{"formula": "Na2Ti3O7", "sg": "No. 11", "xc": "DFT-r2SCAN", "strongest infrared line [cm-1]": 432, "strongest infrared line's intensity [km/mol]": 3518, "total infrared intensity [km/mol]": 15030, "highest polar longitudinal frequency [cm-1]": 955}
{"formula": "Ba2Mg3H10", "sg": "No. 12", "xc": "DFT-r2SCAN", "strongest infrared line [cm-1]": 628, "strongest infrared line's intensity [km/mol]": 5264, "total infrared intensity [km/mol]": 31863, "highest polar longitudinal frequency [cm-1]": 1412}
{"formula": "Na2Te2O5", "sg": "C2/c", "xc": "DFT-r2SCAN", "strongest infrared line [cm-1]": 261, "strongest infrared line's intensity [km/mol]": 1049, "total infrared intensity [km/mol]": 5185, "highest polar longitudinal frequency [cm-1]": 801}
{"formula": "Zn4P6N12Se", "sg": "No. 217", "xc": "DFT-r2SCAN", "strongest infrared line [cm-1]": 1027, "strongest infrared line's intensity [km/mol]": 13083, "total infrared intensity [km/mol]": 27735, "highest polar longitudinal frequency [cm-1]": 1147}